DFT (r2SCAN) run on hexagonal NiTe finished: ρ = 8.36 g/cm³, signed distance to the hull of all other phases (positive above) = 46 meV atom⁻¹, atomisation energy per atom = 3.61 eV atom⁻¹, electronic DOS g(E_F) = 0.62 per eV per atom; vs experiment: density = 8.5 g/cm³ (NiAs type, X-ray density, X-ray powder diffraction), cohesive energy = 660 kJ/mol, or 3.42 eV per atom (heats of formation)
DFT (r2SCAN) run on (102)-oriented CuZrSi surface (Pnma) finished: surface energy = 2.0 J/m²
G0W0 from r²SCAN run on ilmenite CdSnO3 (R-3), start: r²SCAN finished: lowest direct QP gap from one-shot GW starting from r2SCAN = 3.24 eV, difference between the direct and fundamental band gaps (G0W0 from r2SCAN) = 0.11 eV; vs experiment: band gap = 3.07 eV (ilmenite)
r²SCAN+U+rVV10 run on Cu2O (C2/m) finished: enthalpy of formation = -0.5 eV atom⁻¹; vs experiment: Cu2O (Pn-3m): formation enthalpy = -169 kJ/mol (298 K)
r²SCAN+rVV10 run on ZnSrOS (P6_3mc) finished: bulk modulus = 73 GPa
r²SCAN+rVV10 run on ScNaS2 (R-3m) finished: bulk modulus = 59 GPa
DFT (r2SCAN) run on B37N35 (P1) finished: ρ = 2.19 g/cm³, signed distance to the hull of all other phases (positive above) = 62 meV atom⁻¹, atomisation energy per atom = 6.79 eV atom⁻¹
DFT (r2SCAN) run on WAl3 (C2/m) finished: enthalpy of formation = -0.2 eV atom⁻¹
HSEsol run on NbAl6AgBa16Sb8S40 (Cm) finished: net magnetic moment μ = 0.0 μB per atom
r²SCAN+rVV10 run on (102)-oriented Hf3Ge2As4 surface (Pnma) finished: workfunction = 4.7 eV
r²SCAN+rVV10 run on Y2CI2 (P-3m1) finished: mean atomic volume = 27 Å^3/atom
DFT (r2SCAN) run on Ta3Ni4Si4 (Immm), (110) surface, no spin finished: surface energy = 2.2 J/m²
hybrid DFT (HSE06) run on Ni3Hg4Ag2F30 (R-3) finished: computed band gap = 3.1 eV
hybrid DFT (HSE06) run on Ge3Sb2O9 (P6_3/m) finished: computed direct gap E_g^dir = 4.85 eV
DFT (r2SCAN) run on (001)-oriented VNbZr2Si2 surface (P-4m2) finished: surface energy = 2.2 J/m²
DFT (r2SCAN) run on ZrGa2 (Imma) finished: enthalpy of formation = -0.6 eV atom⁻¹
DFT (r2SCAN) run on Tc2WSi (P4/mmm), H_i defect finished: interstitial hydrogen binding energy = -0.88 eV, effective volume of one added hydrogen atom = 1.7 Å^3, ΔM_tot of the cell on adding one H atom = 0.00 Bohr magnetons
DFT (r2SCAN) run on Al2BeGeN4 (I-42m) finished: net magnetic moment μ = 0.0 μB per atom
DFT (r2SCAN) run on TaZr2Mg2NaN6 (Fddd) finished: mean atomic volume = 11 Å^3/atom
DFT (r2SCAN) run on Li6Zn6SbO4(AsO4)5 (P1) finished: G = 26 GPa, Young's modulus (Y) = 70 GPa
DFT (PBEsol) run on Al2TlRh3 (P4/mmm) finished: ρ = 10.77 g/cm³, signed distance to the hull of all other phases (positive above) = 36 meV atom⁻¹, electronic DOS g(E_F) = 0.32 per eV per atom
DFT (r2SCAN) run on Rh2InGa (Fm-3m), (210) surface finished: workfunction = 4.5 eV
G0W0 from r²SCAN run on RaBON (R3c) finished: computed fundamental band gap from G₀W₀ = 4.17 eV
DFT (r2SCAN) run on Hg2CrV6 (I4/mmm) finished: bulk modulus = 111 GPa